Computed values

* bare Ru(0001), N atom (bonded to 2 C and Ta, and to Ru of the surface; one of 2 alike) of intact adsorbed Ta(NtBu)(NEt2)3, coverage 0.63 per nm²: r2SCAN+rVV10 minimum N–C bond length 1.47 Å, largest bond length d(N–C) 1.48 Å, d(N–Ta) 2.30 Å, N–Ru bond length to the surface 2.18 Å, height relative to the topmost heavy atom of the surface before adsorption 2.3 Å